Simulation summary

* protonolysis reaction SiHCl3(g) + H2O2(g) → SiHCl2OOH(g) + HCl(g): PBE0-D3(BJ)//ωB97X-D3(BJ) ΔrH(298 K) 2.3 kJ mol⁻¹
* gas-phase reaction TeH(SMe) → Te + MeSH: PBE0-D3(BJ) (remark: not checked against measurements; spin-orbit coupling is treated only roughly) ΔH_rxn at 298 K 128.9 kJ mol⁻¹, ΔS_rxn at 298 K and 1 bar 112 J/(mol K)